DFT results

PBEsol, from the optical spectrum gives Sr2Pd2GeP [P-6m2] (wavelength: 633, thickness: 10) a Drude plasma frequency of 5.03 eV. r²SCAN+rVV10 with independent particles and r²SCAN+rVV10's gap predicts that Cs3Au3Sb2 [R-3m] has an ion-clamped dielectric constant within the independent-particle approximation (IPA) of 8.57 and a difference in optical absorption threshold between polarizations of 0.01 eV. r²SCAN+rVV10 predicts that cubic vacancy-ordered double perovskite Rb2TeI6 has a ρ_calc of 4.54 g cm⁻³, a formation energy with respect to competing phases of 11 meV atom⁻¹ and an E_coh of 2.31 eV per atom. HSE06 predicts that orthorhombic LiNO2 [Imm2] has a calculated band gap of 4.0 eV. r2SCAN predicts that monoclinic GaAl2Ge3 [P2/m] has a solar absorption efficiency of a flat surface of 11 %, a localized surface plasmon resonance quality factor −ε_1/ε_2 at 300 nm of 4.41, a reflectance R at λ = 300 nm of 90 %, a visible light transmittance of a film 10 nm thick of 6 % and a reflectivity difference ΔR between polarisations at λ = 300 nm of 6 points. a learned potential, harmonic, on a structure that the potential relaxed and DFT didn't gives monoclinic YBO3 [C2/c] a wavenumber of the lowest-lying q = 0 optical phonon computed with an ML potential (negative for an unstable mode) of 123 1/cm, a highest Γ-point phonon frequency without LO-TO splitting (machine-learning potential) of 1225 1/cm, a lowest cell-doubling zone-boundary phonon frequency (MLIP, imaginary modes shown as negative) of 90 1/cm, a MLIP minimum phonon frequency ω_min (negative if imaginary, otherwise 0) of 0 1/cm, a maximum phonon frequency (machine-learning potential) of 1239 1/cm and an average vibrational frequency calculated with a machine-learned force field of 527 1/cm. r2SCAN gives CsGaCr2O8 [C2/m] a net magnetic moment μ of 0.0 μB/atom. r²SCAN+rVV10 predicts that cubic CsK2Sb [Fm-3m] has a phonon-screened binding energy E_b of the lowest-energy exciton of 0.0201 eV, a radius of the lowest-energy exciton including ionic screening of 28.8 Å, a relative decrease in lowest-exciton binding energy from ionic screening of 58 % and a ħω_ph at 90% of cumulative ionic screening of 16 meV. PBEsol predicts that TiSiS [I4/mmm] has an ω_ln of 30.1 meV and a λ × mean-squared phonon energy of 284 meV². r2SCAN predicts that triclinic NaLiSO4 [P1] has a ρ_calc of 2.48 g cm⁻³ and an E_coh of 4.37 eV per atom. In the lab, NaLiSO4 (hexagonal, P31c) shows a density of 2.54 g/cm³. G0W0 with spin-orbit coupling predicts that monoclinic CsGaSbBr7 [P2_1/m] has a calculated band gap of 4.4 eV. r2SCAN predicts that AlB2-type MoB2 has a formation energy from the elements of -0.3 eV per atom. Experiment gives MoB2 (P6/mmm) a formation enthalpy of -96.2 kJ/mol, or -0.332 eV/atom (hexagonal, 298 K).